Computed values

| crystal | theory | result |
|---|---|---|
| orthorhombic SrY₂O₄(001) covered by cubic Ta(100) | r2SCAN+rVV10 | d_min (film–substrate) 2.01 Å; interface dipole potential 1.97 eV |
| Fm-3m Pd(100) on Fm-3m MgO(100) | r2SCAN+rVV10 | d_min (film–substrate) 2.29 Å; interface dipole potential 1.62 eV |
| cubic PoO₂(111) covered by cubic Ca(111) | r2SCAN+rVV10 | d_min (film–substrate) 2.23 Å; interface dipole potential -1.17 eV |
| orthorhombic Cu₂CdSiSe₄(010) covered by cubic Au(111) | r2SCAN+rVV10 | d_min (film–substrate) 2.58 Å; interface dipole potential 0.559 eV |
| tetragonal InPS₄(100) covered by cubic Ta(110) | r2SCAN+rVV10 | d_min (film–substrate) 2.40 Å; interface dipole potential -0.438 eV |
| orthorhombic ZnAs(001) covered by orthorhombic Pd₃B(010), fit 2 | r2SCAN+rVV10 | d_min (film–substrate) 2.42 Å; interface dipole potential -0.244 eV |
| orthorhombic PrScO₃(101) covered by cubic Ag(100), fit 3 | r2SCAN+rVV10 | d_min (film–substrate) 2.27 Å; interface dipole potential 1.19 eV |
| hexagonal WSe₂(0001) covered by cubic SrPd₂(111) | r2SCAN+rVV10 | d_min (film–substrate) 2.70 Å; interface dipole potential -1.22 eV |
| Fm-3m YSe(100) on P-3m1 Ce2N2Se(01-11) | r2SCAN+rVV10 | d_min (film–substrate) 2.17 Å; interface dipole potential -0.704 eV |
| monoclinic BiVO₄(111̄) covered by tetragonal TiH₂(101) | r2SCAN+rVV10 | d_min (film–substrate) 1.93 Å; interface dipole potential 0.455 eV |
| hexagonal MoS₂(0001) covered by tetragonal WSi₂(001), fit 2 | r2SCAN+rVV10 | d_min (film–substrate) 2.49 Å; interface dipole potential -0.318 eV |
| P63mc GaN(11-20) on P3121 GeO2(10-10) | r2SCAN+rVV10 | d_min (film–substrate) 1.82 Å; interface dipole potential -1.51 eV |
| rhombohedral Sr₃P₂O₈(011̄5) covered by tetragonal WSi₂(101), fit 2 | r2SCAN+rVV10 | d_min (film–substrate) 1.82 Å; interface dipole potential 1.78 eV |
| hexagonal YCuO₂(101̄0) covered by cubic Mo(110) | r2SCAN+rVV10 | d_min (film–substrate) 2.11 Å; interface dipole potential 1.25 eV |
| cubic Be₂C(111) covered by tetragonal Zr₂Ni(110) | r2SCAN+rVV10 | d_min (film–substrate) 2.42 Å; interface dipole potential 0.203 eV |
| hexagonal BN(0001) covered by hexagonal C(0001) | r2SCAN+rVV10 | d_min (film–substrate) 3.35 Å; interface dipole potential -0.0810 eV |
| SiC(100) (F4̄3m) covered by cubic SrSe(100) | r2SCAN+rVV10 | d_min (film–substrate) 2.01 Å |
| orthorhombic ZrO₂(100) covered by cubic Nb₃Te(100), fit 2 | r2SCAN+rVV10 | d_min (film–substrate) 2.16 Å; interface dipole potential -0.196 eV |
| Pm-3m ThTe(110) on P43212 ZnP2(001) | r2SCAN+rVV10 | d_min (film–substrate) 2.74 Å; interface dipole potential -1.34 eV |
| P6/mmm SrPd5(0001) on F-43m GaP(110) | r2SCAN+rVV10 | d_min (film–substrate) 2.25 Å; interface dipole potential 0.159 eV |
| orthorhombic Ba₂PdF₆(100) covered by cubic Au(100) | r2SCAN+rVV10 | d_min (film–substrate) 2.41 Å; interface dipole potential 0.439 eV |
| Im-3m W(100) on P2/c InNbO4(010) | r2SCAN+rVV10 | d_min (film–substrate) 2.05 Å; interface dipole potential 0.610 eV |
| cubic RbH(100) covered by cubic Pt(100) | r2SCAN+rVV10 | d_min (film–substrate) 1.60 Å; interface dipole potential 5.37 eV |
| SiO₂(100) (P4₁2₁2) covered by cubic CsF(100) | r2SCAN+rVV10 | d_min (film–substrate) 1.62 Å |
| orthorhombic SrY₂O₄(001) covered by orthorhombic RuB₂(110) | r2SCAN+rVV10 | d_min (film–substrate) 1.42 Å; interface dipole potential 2.29 eV |
| tetragonal InGaP₂(112) [zincblende (110)] covered by cubic Cu₁₅Si₄(110) | r2SCAN+rVV10 | d_min (film–substrate) 2.24 Å; interface dipole potential -0.337 eV |
| trigonal SiO₂(101̄0) covered by orthorhombic Ca₂Sn(001) | r2SCAN+rVV10 | d_min (film–substrate) 2.19 Å |
| trigonal SrSb₂O₆(112̄0) covered by cubic ZrRh₃(111) | r2SCAN+rVV10 | d_min (film–substrate) 2.02 Å; interface dipole potential -0.0770 eV |
| tetragonal Tb₂O₂Te(102) covered by cubic Ta(110), fit 2 | r2SCAN+rVV10 | d_min (film–substrate) 2.06 Å; interface dipole potential 2.28 eV |
| tetragonal Cu₂ZnGeS₄(001) covered by cubic Ni(100) | r2SCAN+rVV10 | d_min (film–substrate) 2.15 Å; interface dipole potential 0.425 eV |
| Cmcm TiSi2(021) on R-3c LaAlO3(11-20) | r2SCAN+rVV10 | d_min (film–substrate) 1.71 Å; interface dipole potential 1.56 eV |
| cubic Si(111) covered by monoclinic ZnSiO₃(100) | r2SCAN+rVV10 | d_min (film–substrate) 1.69 Å |